{"compound": "ordered Ga0.75Al0.25N", "space_group": "Pm", "system": "-2.25% biaxial strain in the (001) plane, other dimensions held", "method": "DFT-PBE", "hole effective mass (harmonic mean over directions) [mₑ]": 0.569, "strain energy per atom [meV per atom]": 16.69, "average in-plane stress (tensile positive) [GPa]": -10.68}
{"compound": "ordered Mg0.5Zn0.5O", "space_group": "P-4m2", "method": "SevenNet-0 (machine-learned potential)", "volume [Å³ per atom]": 12.4}
{"compound": "Cd2SeTe", "space_group": "R3m", "system": "+1.5% biaxial strain in the (0001) plane", "method": "DFT-PBE", "relative change in the (0001) interplanar spacing [%]": -1.177}
{"compound": "rock-salt TcN", "method": "PET-MAD-S 1.6 (machine-learned potential)", "formation enthalpy [eV/atom]": 0.42}
{"compound": "antiperovskite Ca3SnO", "system": "+6.75% shear strain between [001] and [110]", "method": "SevenNet-l3i5 (machine-learned potential)", "lowest q = 0 optical phonon frequency ν_opt (minus sign if imaginary) [cm^-1]": 89.38}
{"compound": "K3IBr2", "space_group": "P-3m1", "method": "DFT (LDA)", "volume [Å³ per atom]": 35.0}
{"compound": "TaZnB4", "space_group": "Pmmm", "method": "MACE-MPA-0 (machine-learned potential)", "remark": "doubtful: it relaxed to a cell whose proportions differ from the given one's by over 8%", "bulk modulus [GPa]": 247}
{"compound": "YScPb", "space_group": "I4/mmm", "system": "-1.5% biaxial strain in the (001) plane", "method": "DFT (LDA)", "density of states N(E) averaged over approximately E_F ± 0.2 eV [states/eV per atom]": 1.425}
{"compound": "Zr4Fe6AlSb", "space_group": "P-3m1", "system": "spins ferromagnetic", "method": "LAK", "remark": "doubtful: it includes the strain energy of another functional's geometry", "formation enthalpy [eV/atom]": -0.13}
{"compound": "CoCu5Sn6", "space_group": "P-3m1", "system": "+2% uniaxial strain along [1-100]", "method": "DFT-PBEsol", "density of states N(E) averaged over approximately E_F ± 0.4 eV [states/eV per atom]": 0.466, "strain energy per atom [meV per atom]": 2.069, "stress along the uniaxial loading direction (positive for tension) [GPa]": 1.573}
{"compound": "Y4InN5", "space_group": "R-3m", "method": "DFT-PBEsol", "remark": "without LO-TO splitting", "ω_max(Γ) [cm^-1]": 562}
{"compound": "cubic SrTiO3", "measured": "Poisson's ratio 0.24, longitudinal speed of sound 8.03 km/s (perovskite, isotropic aggregate), transverse speed of sound 4.77 km/s (perovskite, isotropic aggregate), Debye temperature 490 K", "method": "DFT-PBEsol", "ν_VRH": 0.238, "longitudinal sound velocity v_l (polycrystalline) [km s⁻¹]": 8.141, "transverse acoustic velocity v_T in polycrystalline form [km s⁻¹]": 4.773, "Debye temperature Θ_D from the average sound velocity [K]": 691.5}